Computed values

ordered Si0.5Ge0.25Sn0.25 (P1), neutral Ge_Si (next to 3 Ge and 1 Sn), 32-atom supercell, referenced to the pure elements / r²SCAN+SOC (remark: doubtful: it includes the strain energy of another functional's geometry) / formation energy -0.11 eV
K2Na2HgAs2 (R-3m), (11-20) face, 13.3 Å thick film / HSE06 / electron affinity 2.48 eV
NiCu6Zn (P4/mmm), Li_Cu (site 1 of 2), 1-in-24 replacement / PET-MAD-S 1.6 (machine-learned potential) / substitution energy -0.08 eV
CaSn2Br6 (C2/m), isolated sheet, 3 monolayers / LDA / mean electron effective mass 0.42 m_e
Ta5WAl2C4 (P-3m1), neutral W vacancy, 48-atom cell / BEEF-vdW / density of states within about 0.4 eV of the Fermi level 0.266 states/eV per atom
V3AgS6 (R-3), (11-20) face, 10.9 Å thick film / rMS-RPBEl / work function 5.50 eV
Cu2ZnSnS4 (I-42m), Pb substituting for Cu, 1 in 10 / PBEsol / substitution energy 1.51 eV
ZrSnPtS6 (P3m1), Ta_Zr, 1-in-4 replacement / r²SCAN+D3(BJ)-ATM / substitution energy 2.03 eV
Y3Fe2B2N3 (I4/mmm) / HSE06 (remark: doubtful: it includes the strain energy of another functional's geometry) / formation energy -1.11 eV/atom
LaPtNi4 (Cmmm) / r²SCAN+rVV10 / volume 14.7 Å³/atom
cubic GaN, Li_Ga, 1-in-16 replacement / BLYP+D3(BJ) (remark: doubtful: the moment doesn't fit the electron count, so bands are partly filled on this k-mesh) / net spin moment of the cell 0.889 μB / largest spin moment on one atom 0.130 μB
Pt2GeBi (Pbcm), (100) face, 7.8 Å thick film / PBEsol / work function 4.27 eV
ordered LuSe0.25S0.75 (Pm-3m) / r2SCAN / bulk modulus 106 GPa
FrLiHgSe2 (I-4m2) / HSE06 / calculated smallest direct gap 1.673 eV
In5Ga3P4As4 (Cm) / PBEsol (remark: doubtful: the gap is so narrow that the bands may be inverted) / hole mass (harmonic mean over directions) 0.067 m_e
Fe5Pd7 (C2/m), (100) face, 19.8 Å thick film / PBEsol / density of states within about 0.2 eV of the Fermi level 0.816 states/eV per atom / spin polarisation near the Fermi level -58.27 % / largest spin moment on one atom 3.182 μB
MoPt3Pd3 (P6_3/m), (0001) face, 11.2 Å thick film / r2SCAN / density of states within about 0.2 eV of the Fermi level 0.783 states/eV per atom
Au3Ag2In (P2/m), (001) face, 19.2 Å thick film / optB88-vdW / work function 4.74 eV
Cs2CaCdI6, (10-10) thin film, roughly 7 Å in thickness, outermost I sites occupied by Br / rev-vdW-DF2 / electron affinity 2.73 eV
MgCd2HgTe4 (P3m1), (11-20) face, 11.5 Å thick film / N12-SX / electron affinity 3.56 eV
SrPt3Ga4 (P4/mmm) / r²SCAN+SOC / density of states within about 0.4 eV of the Fermi level 0.412 states/eV per atom
YFeF6 (Fm-3m), (001) face, 8.2 Å thick film / HISS / electron affinity 4.91 eV
ScInS2, (11-20) film, about 7 Å thick (on the ordered crystal's own axes), with O for the outermost S / HSEsol / calculated smallest direct gap 2.100 eV
Li2IrCl6 (R-3), isolated sheet, number of layers: 1 / rVV10 / density of states within about 0.2 eV of the Fermi level 0.719 states/eV per atom / spin polarisation near the Fermi level -86.64 % / largest spin moment on one atom 0.560 μB